Computed values

Within transition-state theory on rev-vdW-DF2//r2SCAN+rVV10, the reaction Hf(OtBu)4 → Hf(OtBu)3* + OtBu* (Hf(OtBu)4 = tetrakis(tert-butoxo)hafnium) at a full inhibitor layer of bis(dimethylamino)dimethylsilane (bound by SiMe2(NMe2)2 → SiC6H17N2* + ½ H2; 1.9 per nm²), less one molecule per cell, on bare Ru(0001) (1.57 nm² cell, gas at 10 Pa) (remark: not checked against measurements; a product has no bond to the surface, and might desorb; the product can fall back, so it assumes a further step that takes 1 s; with estimated vibrations) is found to have a log10(r_net / s⁻¹) per site at 150 °C, competing reactions neglected of -27.7, a log10(r_net / s⁻¹) per site at 250 °C, competing reactions neglected of -25.8 and a log10(r_net / s⁻¹) per site at 350 °C, competing reactions neglected of -24.5.

Within PBE0-D3(BJ), the gas-phase reaction GeCl3(NHiPr) → GeHCl3 + HN=CMe2 is found to have a magnitude of the imaginary vibrational frequency at the first-order saddle point of 660 cm^-1, a TS C-H bond distance (cleaving bond) of 1.827 Å, a TS Ge-N bond distance (cleaving bond) of 1.946 Å and a RTS(Ge-H) for bond formation of 1.668 Å.

the tetragonal (P42/nmc) phase of Hf0.5Zr0.5O2 doped with Ba on 3.12% of cation sites, with 1.56% of the O sites vacant for charge compensation (clamped to the polar phase's (111) plane at +2% biaxial strain, in its own lowest orientation, one quasi-random Zr16Hf15BaO63 cell) was studied in r2SCAN+rVV10 (remark: not checked against measurements; the tetragonal cell is distorted, and is tetragonal only on average), where its pseudocubic lattice parameter, shortest axis equals 5.136 Å, its pseudocubic lattice parameter bpc, with apc ≤ bpc ≤ cpc equals 5.169 Å and its long-axis lattice parameter of the pseudocubic cell equals 5.191 Å.

Within rev-vdW-DF2 on r2SCAN+rVV10 geometries, one NH3 molecule in compacted amorphous SiO2 (remark: not checked against measurements; the glass is a bond-switching model; in some cells a lower path may be missing, or one of the path's saddles is unconfirmed, so the barrier may be too low) is found to have a permeation energy barrier ΔE_perm (top of the easiest pathway through the glass, with the free gas as zero), median value for 5 cells of 1.04 eV and a median percolation barrier for diffusion through 5 glass cells, each measured from its deepest site of 1.55 eV.

Within HSE06-D3(BJ)//r2SCAN+rVV10, the reaction Hf* + 4 F* + 3 Zn(C2H5)2(g) → Hf vacancy + HfF(C2H5)3(g) + 3 ZnF(C2H5)(g) at a top Hf atom (originally bonded to 5 F and 1 O) on amorphous HfO2 with 6.7×10¹⁴ F atoms/cm² (1.19 nm² cell) (remark: r2SCAN+rVV10 missed its lab check on which materials etch; one patch of a glass that a learned potential made; the surface is metastable, as it has a lower form) is found to have an overall reaction energy per atom removed of 7.46 eV.

Within HSE06+D3(BJ)//r2SCAN+rVV10, a 4-atom Ir cluster on monolayer MoTe2 (unreacted with the surface) (remark: the same calculation in r2SCAN+rVV10 missed its lab check; rests on an intact structure that is metastable against reacting with the surface; the program warned about an electronic state; the flat form isn't level) is found to have an energy of the heaped or upright form less the flat-lying form of -1.34 eV.

Within DD-r2SCAN, Mn_Ga in indium gallium zinc oxide (InGaZnO4) (P2/m, no. 10) (with its cations ordered, net spin 4 μB at charge 0 and 5 μB at charge -1) (remark: such values missed their lab check) is found to have a vertical photoionisation energy for electron release from charge state -1 of 2.34 eV and an Eem^vert (h⁺ capture, initial q = -1) of 1.74 eV.

The B_Si–F_C complex in 4H-carborundum (4H polytype, charge +2, Cs symmetry) was studied in RPBE at r2SCAN's lattice, where its average distance between the defect B atom and 3 neighboring C atoms equals 1.629 Å and its average distance between the defect F atom and 2 neighboring Si atoms equals 1.992 Å.

Within scalar-relativistic Hartree-Fock, a neutral Mg atom interacting with a neutral Kr atom in vacuum (lowest electronic state found, relative to the separate atoms) (remark: not checked against measurements) is found to have an interatomic potential at 0.2 Å of 8269.8 eV, an interatomic potential at 0.25 Å of 5189.4 eV, an interatomic potential at 0.3 Å of 3395.8 eV, an interatomic potential at 0.35 Å of 2311.4 eV, an interatomic potential at 0.4 Å of 1638.2 eV and an interatomic potential at 0.45 Å of 1205.2 eV.

the reaction CH2NH* → CHNH* + H* on Co/Si-terminated CoSi2(110) was studied in rev-vdW-DF2 (remark: not checked against measurements), where its reaction energy for separately adsorbed reactants and products equals 0.21 eV.

an isolated pair of neutral N and Ta atoms (lowest electronic state found, head-on collision, by centre-of-mass energy) was studied in scalar-relativistic CCSD(T) (remark: not checked against measurements; less sure, as one determinant describes the pair poorly), where its classical turning point at 300 eV equals 0.657 Å.

The reaction O-H* + MoO2Cl2 → O-MoO2Cl* + HCl at a full inhibitor layer of pivalic acid (bound by tBuCOOH + OH* → C5H9O2* + H2O; 3.6 per nm²) on amorphous Al2O3 with 7.2×10¹⁴ OH/cm² (1.11 nm² cell) was studied in rev-vdW-DF2//r2SCAN+rVV10 (remark: not checked against measurements; one patch of a glass that a learned potential made; other bonds change too; the slab has a lower form), where its reaction energy including product desorption, relative to the separated reactants equals 2.31 eV.